DFT results

r²SCAN+rVV10 run on C6H8O6 (P2_1, no. 4) finished: formation energy from the elements = -0.6 eV atom⁻¹
r²SCAN run on Sr4AgAuN (Cmcm) finished: formation energy from the elements = -0.5 eV atom⁻¹